DFT results

Tl2WBr6 in I4/m by r2SCAN+U+rVV10 -> electron effective mass mn* (density of states) 3.0 m0, conduction band effective density of states Nc at 300 K 1.3e+20 cm⁻³, CB1–CB2 separation within the CBM spin channel 1.08 eV, valence-band hole effective mass 2.0 m0, mdh* 3.1 m0, hole effective density of states (Nv) at 300 K 1.4e+20 cm⁻³
Mn11Fe(PO4)12 in Pm by r2SCAN+U -> electron effective mass mn* (density of states) 2.8 m0, conduction band effective density of states Nc at 300 K 1.2e+20 cm⁻³, CB1–CB2 separation within the CBM spin channel 0.05 eV, energy of the opposite-spin conduction band minimum above the CBM 0.12 eV, valence-band hole effective mass 1.7 m0, mdh* 2.5 m0
Ca2SiO3Cl2 in I4/m by r²SCAN -> electron effective mass mn* (density of states) 0.49 m0, conduction band effective density of states Nc at 300 K 8.6e+18 cm⁻³, E_CB2 − E_CB1 0.55 eV, valence-band hole effective mass 6.5 m0, mdh* 5.5 m0, hole effective density of states (Nv) at 300 K 3.3e+20 cm⁻³
Be2SrK2F8 in R-3m by r²SCAN -> electron effective mass mn* (density of states) 0.57 m0, conduction band effective density of states Nc at 300 K 1.1e+19 cm⁻³, E_CB2 − E_CB1 1.90 eV, valence-band hole effective mass 16 m0, mdh* 18 m0, hole effective density of states (Nv) at 300 K 2e+21 cm⁻³